We ran r²SCAN+rVV10 on RbScPuCl6 (P-31c) and found that its volume is 31.9 Å³/atom.
We ran r²SCAN shifted to the HSE06 gap on Li4NH (I41/a) and found that its refractive index at 589 nm (across c) is 2.26 and its refractive index at 589 nm (along c) is 2.11.